1. Au2CuSn3 (P312): DFT-PBEsol density of states N(E) averaged over approximately EF ± 0.4 eV 0.374 states/eV per atom
2. silver bismuth telluride Ag3BiTe4 (#12), Sb_Te defect (next to 4 Ag and 2 Bi), 1 of 12 replaced: r²SCAN+SOC density of states N(E) averaged over approximately EF ± 0.4 eV 0.427 states/eV per atom
3. Y2CoPdC (P4/mmm), Cd substituting for Pd, 1 in 6: DFT-HSE06 density of states N(E) averaged over approximately EF ± 0.4 eV 0.352 states/eV per atom
4. Mg-In compound Mg4In3 (#176): DFT-r2SCAN density of states N(E) averaged over approximately EF ± 0.4 eV 0.377 states/eV per atom